Computed values

## amorphous HfO2 film surface with an areal OH density of 6.7/nm², reaction MoOF4 → MoOF3* + F*, 1.19 nm² supercell, gas pressure 10 Pa
transition-state theory on rev-vdW-DF2//r2SCAN+rVV10 results
remark: this method missed its lab check on sticking probabilities; a higher saddle may lie on the way; one patch of a glass that a learned potential made; other bonds change too
log10 of the reverse rate constant in s⁻¹ at 250 °C: 8.0

## amorphous Si3N4 with 4.3 NH2 and 4.3 NH per nm², reaction N-H* + SiPh(OMe)3 → N-SiPh(OMe)2* + MeOH (SiPh(OMe)3 = trimethoxy(phenyl)silane), 1.16 nm² cell
rev-vdW-DF2//r2SCAN+rVV10 results
remark: r2SCAN+rVV10 missed its lab check on barriers; its edge-sharing tetrahedra may be unusually reactive; one patch of a glass that a learned potential made; the slab has a lower form
transition-state level, with the zero of energy at the separated reactants: 0.40 eV